Q: What does PBEsol on rescaled r²SCAN geometries give for brittle cleavage along a (111) sheet of In solutes occupying Cu lattice sites in Cu (Fm-3m) (9.04 In atoms/nm² (1 per 2 primitive surface cells), charge-neutral supercell, cleaved between atomic layers 2.06 Å apart) (remark: the same calculation in r2SCAN missed its lab check)?
A: The relaxed ΔW_sep per In atom (bulk-to-surface E_seg, negative if embrittling) is -1.17 eV and the relaxed (W_sep − W_sep,pure)/W_sep,pure is -51.6 %.